monoclinic ZrO2, Ga(Zr)–Cl(O) pair, charge +1, spin 1/2, on the O site with 3 Zr at a mean 2.09 Å, about C1 symmetry, nucleus: Zr with 7 O at 2.06 to 2.37 Å, 2.11 Å from the atom with the most spin
functional: HSE
remark: this charge is never the stable one
quadrupolar coupling constant of ⁹¹Zr: -33.5 MHz
η_EFG: 0.36
Voronoi spin population of the atom: -0.007 electrons
s-orbital spin population in the atom's PAW sphere: -0.002 electrons
p-orbital spin population in the atom's PAW sphere: -0.001 electrons
d-orbital spin population in the atom's PAW sphere: -0.006 electrons